With RPBE, we obtain for the (11-20) surface of GaAlNP (P3m1) (7.1 Å film) an EA of 4.0 eV.
With GGA-PBE, we obtain for rhombohedral GaTlZnO4 (R3m, No. 160) an a-axis length of 3.433 Å and a c-axis length of 26.33 Å.
Calculations on a neutral missing Se atom (next to 3 Cr) in hexagonal CrWSe4 (P-6m2, No. 187) (24-atom supercell) with r²SCAN (remark: doubtful: the moment doesn't fit the electron count, so bands are partly filled on this k-mesh) yield a net μ_spin per cell of 8.489 Bohr magnetons and a largest local magnetic moment (spin contribution) of 2.820 Bohr magnetons.
With r²SCAN, we obtain for orthorhombic Ta2Hf2ZrN5 (Imm2, No. 44) (remark: doubtful: it includes the strain energy of another functional's geometry) an E_form of -1.5 eV per atom.
With GGA-PBEsol, we obtain for MgLiBi (F-43m) an atomic volume of 23 Å³/atom.
Calculations on the (11-20) surface of Hg2Mg3S4Se (R3m) (6.2 Å film) with PET-OMat-S (machine-learned potential) yield a surface energy of 0.4 J/m^2.
Calculations on a hexagonal palladium(II) selenide(11-20) slab (P63/mmc, No. 194) (film thickness 5.7 Å) with GGA-PBEsol yield a surface energy of 0.6 J/m^2.
Calculations on neutral O at an interstitial site in hexagonal Re2C (P63/mmc, No. 194) (in the carbon-rich limit, using a cell of 24 atoms) with MACE-MPA-0 (machine-learned potential) yield a formation energy of 2.5 eV.